Simulation summary

Crystal & Case & Functional & Remark & Result \\
\hline
the reaction BHN(CH3)2* → N(CH3)2* + BH* on W(110) & - & harmonic transition-state theory on optB88-vdW//rev-vdW-DF2 & the same calculation in rev-vdW-DF2 missed its lab check on barriers & log10 of the forward rate constant in s⁻¹ (200 °C) 0.6; log10 of the forward rate constant in s⁻¹ (300 °C) 2.7; log10 of the forward rate constant in s⁻¹ (400 °C) 4.3; log10 of the backward rate constant in s⁻¹ (300 °C, per site at unit coverages) 4.6 \\
surface reaction CH$_{2}$N_ads → HCN_ads + H_ads on single-crystal Ru(10$\bar{1}$5) & - & harmonic transition-state theory on rev-vdW-DF2 & this method missed its lab check on barriers & log10 of the forward rate constant in s⁻¹ (200 °C) 11.2; log10 of the forward rate constant in s⁻¹ (300 °C) 11.5; log10 of the forward rate constant in s⁻¹ (400 °C) 11.8; log10 of the backward rate constant in s⁻¹ (300 °C, per site at unit coverages) 6.2 \\
surface reaction BHF_ads → BF_ads + H_ads on single-crystal Mo(111) & - & harmonic transition-state theory on rev-vdW-DF2 & this method missed its lab check on barriers & log10 of the forward rate constant in s⁻¹ (200 °C) 12.1; log10 of the forward rate constant in s⁻¹ (300 °C) 12.3; log10 of the forward rate constant in s⁻¹ (400 °C) 12.5; log10 of the backward rate constant in s⁻¹ (300 °C, per site at unit coverages) 9.2 \\
reaction Si2H6* → 2 SiH3* on Si-terminated NiSi2(111) precovered with 3.3 acac per nm² & 1.54 nm² cell, acac: acetylacetonate & harmonic transition-state theory on rev-vdW-DF2 & this method missed its lab check on clean surfaces' barriers & log10 of the forward rate constant in s⁻¹ (200 °C) -3.1; log10 of the forward rate constant in s⁻¹ (300 °C) -0.8; log10 of the forward rate constant in s⁻¹ (400 °C) 0.8; log10 of the backward rate constant in s⁻¹ (300 °C, per site at unit coverages) -5.1; log10 of the reaction probability per collision from the gas (300 °C, if the layer doesn't block it) -13.4 \\
the reaction AlH(acac)* → AlH* + acac* on Al-terminated RuAl(100) & acac: acetylacetonate & harmonic transition-state theory on RPBE//rev-vdW-DF2 & an earlier saddle may be higher; the saddle is mainly another motion than the bond's breaking & log10 of the forward rate constant in s⁻¹ (200 °C) 1.6; log10 of the forward rate constant in s⁻¹ (300 °C) 3.9; log10 of the forward rate constant in s⁻¹ (400 °C) 5.5; log10 of the backward rate constant in s⁻¹ (300 °C, per site at unit coverages) 11.3 \\
the reaction Mo(N(CH3)2)4* → Mo(N(CH3)2)3* + N(CH3)2* on Mo/N-terminated β-Mo2N(001) & - & harmonic transition-state theory on rev-vdW-DF2 & this method missed its lab check on barriers & log10 of the forward rate constant in s⁻¹ (200 °C) 11.6; log10 of the forward rate constant in s⁻¹ (300 °C) 11.8; log10 of the forward rate constant in s⁻¹ (400 °C) 12.0; log10 of the backward rate constant in s⁻¹ (300 °C, per site at unit coverages) -2.1; log10 of the reaction probability per collision from the gas (300 °C) 0.0 \\
the reaction SiF3N(CH3)2* → SiF2N(CH3)2* + F* on Si-terminated IrSi(011) (axes b < a < c) & - & harmonic transition-state theory on optB88-vdW//rev-vdW-DF2 & the same calculation in rev-vdW-DF2 missed its lab check on barriers; the saddle is mainly another motion than the bond's breaking & log10 of the forward rate constant in s⁻¹ (200 °C) 10.1; log10 of the forward rate constant in s⁻¹ (300 °C) 10.4; log10 of the forward rate constant in s⁻¹ (400 °C) 10.7; log10 of the backward rate constant in s⁻¹ (300 °C, per site at unit coverages) -2.7; log10 of the reaction probability per collision from the gas (300 °C) -0.1 \\
surface reaction CoH(PF$_{3}$)$_{2}$_ads → Co(PF$_{3}$)$_{2}$_ads + H_ads on single-crystal Co(0001) & - & harmonic transition-state theory on rev-vdW-DF2 & this method missed its lab check on barriers & log10 of the forward rate constant in s⁻¹ (200 °C) 9.4; log10 of the forward rate constant in s⁻¹ (300 °C) 10.1; log10 of the forward rate constant in s⁻¹ (400 °C) 10.6 \\
reaction Cu(acac)2* → Cu(acac)* + acac* on Al-terminated θ-CuAl2(001) precovered with 5.5 CH3 per nm² & 1.83 nm² cell, acac: acetylacetonate & harmonic transition-state theory on RPBE//rev-vdW-DF2 & a bond is so stretched that an adsorbate may be little more than its pieces; the layer rearranges into a higher form than its reference, and a lower one may exist; the saddle has no imaginary mode on a rigid slab; the surface itself rearranges; may be too fast, as any rise to the separated fragments isn't counted; the reactant is unbound in this method, so this means little & log10 of the forward rate constant in s⁻¹ (200 °C) 7.8; log10 of the forward rate constant in s⁻¹ (300 °C) 8.7; log10 of the forward rate constant in s⁻¹ (400 °C) 9.3 \\
reaction Ti(C2H5)CpCl2* → TiCpCl2* + C2H5* on Al-terminated γ-TiAl(110) & - & harmonic transition-state theory on optB88-vdW//rev-vdW-DF2 & the same calculation in rev-vdW-DF2 missed its lab check on barriers; the program warned about an electronic state; the barrier may be far too high, as the path may not begin at the reactant's lowest pose & log10 of the forward rate constant in s⁻¹ (200 °C) 0.2; log10 of the forward rate constant in s⁻¹ (300 °C) 2.6; log10 of the forward rate constant in s⁻¹ (400 °C) 4.2; log10 of the backward rate constant in s⁻¹ (300 °C, per site at unit coverages) -3.1 \\
reaction Ir(MeCp)(cod)* → Ir(cod)* + (MeCp)* on Ir(211) & cod: 1,5-cyclooctadiene & harmonic transition-state theory on r2SCAN+rVV10//rev-vdW-DF2 & the same calculation in rev-vdW-DF2 missed its lab check on barriers & log10 of the forward rate constant in s⁻¹ (200 °C) 10.5; log10 of the forward rate constant in s⁻¹ (300 °C) 10.9; log10 of the forward rate constant in s⁻¹ (400 °C) 11.2; log10 of the backward rate constant in s⁻¹ (300 °C, per site at unit coverages) -4.6; log10 of the reaction probability per collision from the gas (300 °C) 0.0 \\
the reaction Al(acac)(CH3)* → Al(acac)* + CH3* on Cu(111) & acac: acetylacetonate & harmonic transition-state theory on rev-vdW-DF2 & this method missed its lab check on barriers & log10 of the forward rate constant in s⁻¹ (200 °C) 0.3; log10 of the forward rate constant in s⁻¹ (300 °C) 2.4; log10 of the forward rate constant in s⁻¹ (400 °C) 3.8; log10 of the backward rate constant in s⁻¹ (300 °C, per site at unit coverages) 9.7 \\